Simulation summary

Co5Pt6Cu (Cmmm), (010) surface, 11.4 Å film; PBEsol; density of states within about 0.2 eV of the Fermi level 1.173 states/eV per atom; spin polarisation near the Fermi level -64.22 %; largest spin moment on one atom 2.063 μB
orthorhombic Al6 Fe5 (Immm), (001) surface plane, 17.7 Å thick; PBEsol; density of states within about 0.2 eV of the Fermi level 0.760 states/eV per atom; spin polarisation near the Fermi level -39.01 %; largest spin moment on one atom 1.981 μB
tetragonal As1 Sb2 Sn3 (I4/mmm), (110) surface plane, 12.0 Å thick; r²SCAN+SOC; density of states within about 0.2 eV of the Fermi level 0.362 states/eV per atom
monoclinic Bi1 Sc6 Se3 (P21/m), (010) surface plane, 7.7 Å thick; r2SCAN; density of states within about 0.2 eV of the Fermi level 0.978 states/eV per atom
hexagonal C2 S1 Si1 Ti4 (P-6m2); r²SCAN+D3(BJ)-ATM; density of states within about 0.2 eV of the Fermi level 0.355 states/eV per atom
rhombohedral Hf1 Pd4 Sc3 (R-3m); HISS; density of states within about 0.2 eV of the Fermi level 0.471 states/eV per atom
monoclinic Ag2 Ga1 Sr2 (C2/c), (100) surface plane, 10.0 Å thick; HISS; density of states within about 0.2 eV of the Fermi level 0.495 states/eV per atom
rhombohedral Au2 Sb1 Te1 (R-3m), (11-20) surface plane, 6.1 Å thick; mTASK; density of states within about 0.2 eV of the Fermi level 0.388 states/eV per atom